Within an optimally tuned hybrid (PBE-based, with a spin-orbit correction), magnesium tungsten oxide (MgWO$_4$) (Cmmm) is found to have a theoretical lowest direct band gap minus fundamental band gap from the optimally tuned hybrid of 0.00 eV.
Within an optimally tuned hybrid (PBE-based), Li$_7$O$_2$Cl$_3$ (I4/mmm) is found to have a theoretical lowest direct band gap minus fundamental band gap from the optimally tuned hybrid of 0.29 eV, a SR exact-exchange weight from optimal tuning of 33.8 % and a Wannier spread Ω of the orbital used for tuning of 2.58 Å².
Within an optimally tuned hybrid (PBE-based, with a spin-orbit correction), Ag2GeTeS2 (Imm2) is found to have a theoretical lowest direct band gap minus fundamental band gap from the optimally tuned hybrid of 0.00 eV.
MgHg3S4 (P-43m) was studied in an optimally tuned hybrid (PBE-based, with a spin-orbit correction), where its theoretical lowest direct band gap minus fundamental band gap from the optimally tuned hybrid equals 0.00 eV.
Within an optimally tuned hybrid (PBE-based, with a spin-orbit correction), AlGeTe (R$\bar{3}$m) is found to have a theoretical lowest direct band gap minus fundamental band gap from the optimally tuned hybrid of 0.00 eV.
ScWN$_3$ (R3c) was studied in an optimally tuned hybrid (PBE-based, with a spin-orbit correction), where its theoretical lowest direct band gap minus fundamental band gap from the optimally tuned hybrid equals 0.03 eV.
Mg$_2$CdZn$_2$Te$_5$ (C2) was studied in an optimally tuned hybrid (PBE-based, with a spin-orbit correction), where its theoretical lowest direct band gap minus fundamental band gap from the optimally tuned hybrid equals 0.00 eV.
Na$_2$Sn$_4$O$_9$ (P$\bar{3}$c1) was studied in an optimally tuned hybrid (PBE-based, with a spin-orbit correction), where its theoretical lowest direct band gap minus fundamental band gap from the optimally tuned hybrid equals 0.03 eV.
Within an optimally tuned hybrid (PBE-based, with a spin-orbit correction), Bi$_6$MoO$_{12}$ (R$\bar{3}$) is found to have a theoretical lowest direct band gap minus fundamental band gap from the optimally tuned hybrid of 0.37 eV.
Within an optimally tuned hybrid (PBE-based, with a spin-orbit correction), PbHfS$_3$ (Pnma) is found to have a theoretical lowest direct band gap minus fundamental band gap from the optimally tuned hybrid of 0.21 eV.
Within an optimally tuned hybrid (PBE-based, with a spin-orbit correction), Ba$_2$Zn(PO$_4$)$_2$ (P2$_1$/c) is found to have a theoretical lowest direct band gap minus fundamental band gap from the optimally tuned hybrid of 0.00 eV.
ScMoO$_4$ (C2/m) was studied in an optimally tuned hybrid (PBE-based, with a spin-orbit correction), where its theoretical lowest direct band gap minus fundamental band gap from the optimally tuned hybrid equals 0.15 eV.